First-principles data

Compound	System	Functional	Remark	Result
(Mg, Hf)-codoped w-Al$_{0.67}$Sc$_{0.33}$N with Mg on 2.08% and Hf on 2.08% of cation sites	zero stress, single Al$_{30}$Sc$_{16}$HfMgN$_{48}$ SQS, homogeneous polarization switching via the nonpolar h-BN-like phase	LDA	not checked against measurements	switching barrier 34.5 meV per formula unit; energy of the reversed state relative to the start, with the dopants left in place 4.4 meV per formula unit; spontaneous polarization (half the charge switched along c) 104.0 μC/cm²
polar orthorhombic (Pca21) ZrO2 with In on 3.12% of the cation sites and Nb on 3.12% of the cation sites	stress-free, one quasi-random Zr30InNbO64 cell, lowest unconstrained path found for polarization reversal in 32 formula units	HSE06 on r2SCAN+rVV10 geometries	not checked against measurements	switching barrier 35.2 meV per formula unit
polar orthorhombic (Pca21) Hf0.5Zr0.5O2 with Ti on 18.8% of the cation sites	stress-free, one quasi-random Hf13Zr13Ti6O64 cell, uniform polarization reversal with the polar and spacer layers swapping roles	r²SCAN	not checked against measurements	switching barrier 14.1 meV per formula unit; energy of the reversed state relative to the start, with the dopants left in place -11.1 meV per formula unit; spontaneous polarization (half the charge switched along c) 40.9 μC/cm²
wurtzite GaN doped with Hf (12.5% of cation sites), charge-compensated by cation vacancies (4.17% of cation sites)	zero stress, single Ga$_{40}$Hf$_{6}$N$_{48}$ SQS, homogeneous polarization switching via the nonpolar h-BN-like phase	r2SCAN+rVV10	not checked against measurements	switching barrier 308.5 meV per formula unit; energy of the reversed state relative to the start, with the dopants left in place 0.1 meV per formula unit; spontaneous polarization (half the charge switched along c) 121.4 μC/cm²
Hf$_{0.5}$Zr$_{0.5}$O$_{2}$ in the polar orthorhombic Pca2_1 structure with La replacing 6.25% and Si replacing 3.12% of the cations, charge-balanced by vacancies on 1.56% of the O sites	fully relaxed, one Zr$_{15}$Hf$_{14}$La$_{2}$SiO$_{63}$ SQS, uniform switching through the tetragonal P4_2/nmc structure	HSE06 on r2SCAN+rVV10 geometries	not checked against measurements; includes an atom's hop to another site	switching barrier 33.3 meV per formula unit
polar Pca2₁ Hf$_{0.5}$Zr$_{0.5}$O$_{2}$ with cation-site fractions of 3.12% Y and 3.12% Ta	fully relaxed, one Hf$_{15}$Zr$_{15}$YTaO$_{64}$ SQS, uniform switching through the tetragonal P4_2/nmc structure	r2SCAN+rVV10	not checked against measurements	switching barrier 57.1 meV per formula unit; energy of the reversed state relative to the start, with the dopants left in place -1.2 meV per formula unit; spontaneous polarization (half the charge switched along c) 53.4 μC/cm²
polar orthorhombic HfO$_{2}$ (space group 29) with cation-site Be at 6.25% and compensating O vacancies on 3.12% of the O sublattice	zero stress, single Hf$_{30}$Be$_{2}$O$_{62}$ SQS, lowest-energy unconstrained switching path found, 32 f.u. reversed	r²SCAN	not checked against measurements	switching barrier 41.4 meV per formula unit
polar orthorhombic (Pca21) HfO2 with Lu on 12.5% of the cation sites and compensating vacancies on 3.12% of the O sites	stress-free, one quasi-random Hf28Lu4O62 cell, uniform polarization reversal with the polar and spacer layers swapping roles	r²SCAN	not checked against measurements	switching barrier 50.9 meV per formula unit; energy of the reversed state relative to the start, with the dopants left in place 34.9 meV per formula unit; spontaneous polarization (half the charge switched along c) 43.2 μC/cm²
polar Pca2₁ HfO$_{2}$ with cation-site fractions of 12.5% Gd and 12.5% Ta	zero stress, single Hf$_{24}$Gd$_{4}$Ta$_{4}$O$_{64}$ SQS, lowest-energy unconstrained switching path found, 32 f.u. reversed	HSE06 on r2SCAN+rVV10 geometries	not checked against measurements	switching barrier 22.8 meV per formula unit
wurtzite Al0.75Sc0.25N with Ga on 16.7% of the cation sites	(0001) film at -2% biaxial strain, one quasi-random Al28Sc12Ga8N48 cell, lowest unconstrained path found for polarization reversal in 48 formula units	r²SCAN	not checked against measurements	switching barrier 85.3 meV per formula unit
polar orthorhombic ZrO$_{2}$ (space group 29) with cation-site In at 12.5% and compensating O vacancies on 3.12% of the O sublattice	zero stress, single Zr$_{28}$In$_{4}$O$_{62}$ SQS, homogeneous polarization switching via Pbcm, O ions crossing the cation planes	r2SCAN+rVV10	not checked against measurements	switching barrier 132.0 meV per formula unit; energy of the reversed state relative to the start, with the dopants left in place 6.4 meV per formula unit; spontaneous polarization (half the charge switched along c) 68.8 μC/cm²
polar orthorhombic Hf$_{0.5}$Zr$_{0.5}$O$_{2}$ (space group 29) with cation-site Cr at 6.25% and compensating O vacancies on 1.56% of the O sublattice	zero stress, single Hf$_{15}$Zr$_{15}$Cr$_{2}$O$_{63}$ SQS, homogeneous polarization switching via Pbcm, O ions crossing the cation planes	r2SCAN+rVV10	not checked against measurements	switching barrier 187.9 meV per formula unit; energy of the reversed state relative to the start, with the dopants left in place 28.5 meV per formula unit; spontaneous polarization (half the charge switched along c) 73.7 μC/cm²
polar orthorhombic (Pca21) HfO2 with Sc on 12.5% of the cation sites and Nb on 12.5% of the cation sites	stress-free, one quasi-random Hf24Sc4Nb4O64 cell, lowest unconstrained path found for polarization reversal in 32 formula units	r²SCAN	not checked against measurements	switching barrier 55.7 meV per formula unit
polar Pca2₁ ZrO$_{2}$ with cation-site fractions of 3.12% Al and 3.12% Ta	fully relaxed, one Zr$_{30}$AlTaO$_{64}$ SQS, uniform switching through the tetragonal P4_2/nmc structure	PBEsol	not checked against measurements	switching barrier 31.7 meV per formula unit; energy of the reversed state relative to the start, with the dopants left in place 0.0 meV per formula unit; spontaneous polarization (half the charge switched along c) 51.8 μC/cm²
Ga,F-codoped polar orthorhombic ZrO$_{2}$ (Pca2₁) with Ga on 6.25% of cation sites and F on 3.12% of anion sites	fully relaxed, one Zr$_{30}$Ga$_{2}$O$_{62}$F$_{2}$ SQS, uniform switching through the tetragonal P4_2/nmc structure	LDA	not checked against measurements	switching barrier 37.5 meV per formula unit; energy of the reversed state relative to the start, with the dopants left in place 25.9 meV per formula unit; spontaneous polarization (half the charge switched along c) 48.5 μC/cm²
wurtzite Al0.67Sc0.33N with Y on 8.33% of the cation sites	stress-free, one quasi-random Al28Sc16Y4N48 cell, lowest unconstrained path found for polarization reversal in 48 formula units	r2SCAN+rVV10	not checked against measurements	switching barrier 62.4 meV per formula unit
(Mg, Ti)-codoped w-GaN with Mg on 12.5% and Ti on 12.5% of cation sites	zero stress, single Ga$_{36}$Mg$_{6}$Ti$_{6}$N$_{48}$ SQS, homogeneous polarization switching via the nonpolar h-BN-like phase	LDA	not checked against measurements	switching barrier 279.7 meV per formula unit; energy of the reversed state relative to the start, with the dopants left in place -0.8 meV per formula unit; spontaneous polarization (half the charge switched along c) 131.2 μC/cm²
polar orthorhombic Hf$_{0.5}$Zr$_{0.5}$O$_{2}$ (space group 29) with cation-site Y at 6.25% and compensating O vacancies on 1.56% of the O sublattice	film orientation (001), biaxial strain +1%, one Hf$_{15}$Zr$_{15}$Y$_{2}$O$_{63}$ SQS, switching path: uniform, polar ↔ spacer layer swap	r2SCAN+rVV10	not checked against measurements	switching barrier 34.3 meV per formula unit; energy of the reversed state relative to the start, with the dopants left in place 13.6 meV per formula unit; spontaneous polarization (half the charge switched along c) 45.2 μC/cm²
wurtzite GaN doped with Ge (12.5% of cation sites), charge-compensated by cation vacancies (4.17% of cation sites)	zero stress, single Ga$_{40}$Ge$_{6}$N$_{48}$ SQS, homogeneous polarization switching via the nonpolar h-BN-like phase	r²SCAN	not checked against measurements	switching barrier 429.8 meV per formula unit; energy of the reversed state relative to the start, with the dopants left in place 8.6 meV per formula unit; spontaneous polarization (half the charge switched along c) 134.1 μC/cm²
wurtzite GaN with Sc on 33.3% of the cation sites, with the dopants confined to every second basal plane	stress-free, Ga32Sc16N48 cell, uniform polarization reversal through the layered hexagonal structure	HSE06 on r2SCAN+rVV10 geometries	not checked against measurements	switching barrier 223.0 meV per formula unit
Pca21-phase ZrO$_{2}$ with scandium on 6.25% of its cation sites, 1.56% of its O sites vacant to compensate and a further 1.56% vacant without compensation	zero stress, single Zr$_{30}$Sc$_{2}$O$_{62}$ SQS, lowest-energy unconstrained switching path found, 32 f.u. reversed	HSE06 on r2SCAN+rVV10 geometries	not checked against measurements; a path that begins at a vacancy wasn't tried	switching barrier 34.6 meV per formula unit
Sc,F-codoped polar orthorhombic Hf$_{0.5}$Zr$_{0.5}$O$_{2}$ (Pca2₁) with Sc on 6.25% of cation sites and F on 3.12% of anion sites	zero stress, single Hf$_{15}$Zr$_{15}$Sc$_{2}$O$_{62}$F$_{2}$ SQS, homogeneous polarization switching via Pbcm, O ions crossing the cation planes	HSE06 on r2SCAN+rVV10 geometries	not checked against measurements	switching barrier 169.9 meV per formula unit
polar orthorhombic ZrO$_{2}$ (space group 29) with cation-site Cd at 6.25% and compensating O vacancies on 3.12% of the O sublattice	zero stress, single Zr$_{30}$Cd$_{2}$O$_{62}$ SQS, lowest-energy unconstrained switching path found, 32 f.u. reversed	r²SCAN	not checked against measurements	switching barrier 31.4 meV per formula unit
polar o-HfO$_{2}$ with 12.5% of the cations replaced by Te	fully relaxed, one Hf$_{28}$Te$_{4}$O$_{64}$ SQS, uniform switching through the tetragonal P4_2/nmc structure	LDA	not checked against measurements; the tetragonal structure is distorted	switching barrier 110.0 meV per formula unit; energy of the reversed state relative to the start, with the dopants left in place 1.2 meV per formula unit; spontaneous polarization (half the charge switched along c) 47.2 μC/cm²
polar orthorhombic (Pca21) ZrO2 with Ce on 6.25% of the cation sites	(111) film at -1% biaxial strain, one quasi-random Zr30Ce2O64 cell, uniform polarization reversal with the polar and spacer layers swapping roles	LDA	not checked against measurements	switching barrier 24.4 meV per formula unit; energy of the reversed state relative to the start, with the dopants left in place 0.0 meV per formula unit; spontaneous polarization (half the charge switched along c) 54.5 μC/cm²
wurtzite Al0.67Sc0.33N with Lu on 4.17% of the cation sites	stress-free, one quasi-random Al30Sc16Lu2N48 cell, uniform polarization reversal through the layered hexagonal structure	HSE06 on r2SCAN+rVV10 geometries	not checked against measurements	switching barrier 79.6 meV per formula unit
Mo-doped polar orthorhombic (Pca2_1) HfO$_{2}$ with Mo on 6.25% of the cation sites and compensating vacancies on 3.12% of the cation sites	zero stress, single Hf$_{29}$Mo$_{2}$O$_{64}$ SQS, homogeneous polarization switching via Pbcm, O ions crossing the cation planes	r²SCAN	not checked against measurements	switching barrier 166.5 meV per formula unit; energy of the reversed state relative to the start, with the dopants left in place 4.1 meV per formula unit; spontaneous polarization (half the charge switched along c) 70.7 μC/cm²
HfO$_{2}$ in the polar orthorhombic Pca2_1 structure with Y replacing 12.5% and Ce replacing 6.25% of the cations, charge-balanced by vacancies on 3.12% of the O sites	zero stress, single Hf$_{26}$Y$_{4}$Ce$_{2}$O$_{62}$ SQS, homogeneous polarization switching via Pbcm, O ions crossing the cation planes	HSE06 on r2SCAN+rVV10 geometries	not checked against measurements; the polar phase is strongly distorted	switching barrier 226.8 meV per formula unit
ZrO$_{2}$ in the polar orthorhombic Pca2_1 phase	(111)-oriented layer strained biaxially by +3%, whole-crystal polarization flip by way of the tetragonal polymorph	PBEsol	not checked against measurements; the tetragonal structure is no minimum here, so the path may pass by others	switching barrier 16.0 meV per formula unit; spontaneous polarization (half the charge switched along c) 43.6 μC/cm²
Hf$_{0.5}$Zr$_{0.5}$O$_{2}$ in the polar orthorhombic Pca2_1 structure with Gd replacing 3.12% and Sc replacing 3.12% of the cations, charge-balanced by vacancies on 1.56% of the O sites	zero stress, single Hf$_{15}$Zr$_{15}$GdScO$_{63}$ SQS, lowest-energy unconstrained switching path found, 32 f.u. reversed	r2SCAN+rVV10	not checked against measurements	switching barrier 38.0 meV per formula unit
polar Pca2₁ ZrO$_{2}$ with cation-site fractions of 3.12% Gd and 3.12% Ta	fully relaxed, one Zr$_{30}$GdTaO$_{64}$ SQS, uniform switching through the tetragonal P4_2/nmc structure	PBEsol	not checked against measurements	switching barrier 38.1 meV per formula unit; energy of the reversed state relative to the start, with the dopants left in place -2.1 meV per formula unit; spontaneous polarization (half the charge switched along c) 54.0 μC/cm²
polar orthorhombic HfO$_{2}$ (space group 29) with cation-site Mg at 3.12% and compensating O vacancies on 1.56% of the O sublattice	(001)-oriented film at 0% epitaxial strain, biaxial, one Hf$_{31}$MgO$_{63}$ special quasirandom structure, uniform switching through the Pbcm phase, oxygen ions passing through the cation planes	r2SCAN+rVV10	not checked against measurements	switching barrier 162.1 meV per formula unit; energy of the reversed state relative to the start, with the dopants left in place 0.0 meV per formula unit; spontaneous polarization (half the charge switched along c) 66.8 μC/cm²